Task: estimate the r²SCAN result for Ba2CuSe (P3m1).
Answer: energy above competing phases 56 meV/atom and states at Fermi level 0.33 per eV per atom

Task: estimate the r2SCAN+rVV10 result for NaAuS (Cmcm).
Answer: energy above competing phases 31 meV/atom

Q: What does r2SCAN+rVV10 give for monoclinic Sn₃Se₂S₄ (C2/m)?
A: The energy above competing phases is 6 meV/atom.

Q: What does r2SCAN+rVV10 give for KAsS2 (Cc)?
A: The energy above competing phases is 42 meV/atom.

Task: estimate the r2SCAN+rVV10 result for CaZnSb2 (P4/nmm).
Answer: energy above competing phases 15 meV/atom and states at Fermi level 0.13 per eV per atom

Task: estimate the r²SCAN result for hexagonal AcCuPb (P6₃/mmc).
Answer: energy above competing phases 8 meV/atom

Task: estimate the PBE result for CsSbTe2 (R-3m).
Answer: energy above competing phases 14 meV/atom

Task: estimate the r²SCAN result for tetragonal K₂CoH₅ (P4/mmm).
Answer: energy above competing phases 52 meV/atom

Q: What does r2SCAN+rVV10 give for monoclinic Li₃Be₂I₇ (C2)?
A: The energy above competing phases is 31 meV/atom.

Task: estimate the r2SCAN+rVV10 result for rhombohedral Li₄CdP₂ (R3m).
Answer: energy above competing phases 35 meV/atom

Task: estimate the r²SCAN result for monoclinic Na₂Sr₂Ti₄VSi₂O₁₆(PO₄) (C2).
Answer: energy above competing phases 23 meV/atom

Q: What does r²SCAN give for ScHfSb (P4/nmm)?
A: The energy above competing phases is 18 meV/atom and the states at Fermi level is 0.82 per eV per atom.

Task: estimate the r2SCAN+rVV10 result for NaSi2P3 (Cmc21).
Answer: energy above competing phases 87 meV/atom

Q: What does r2SCAN+rVV10 give for monoclinic NbOBrCl (C2)?
A: The energy above competing phases is -2 meV/atom.

Q: What does r²SCAN give for tetragonal KAuF₄ (I4/mcm)?
A: The energy above competing phases is -109 meV/atom.

Q: What does r2SCAN+rVV10 give for TiO(SeO4) (P21/c)?
A: The energy above competing phases is 43 meV/atom.